HSE06 run on rhombohedral ordered Sn0.2Ge0.2Si0.6 (space group R3m, no. 160) (remark: doubtful: it includes the strain energy of another functional's geometry) finished: formation energy per atom = 0.11 eV atom⁻¹
r2SCAN run on orthorhombic ordered Ta1.5Nb0.5WRu (space group Pmm2, no. 25) finished: formation energy per atom = -0.30 eV atom⁻¹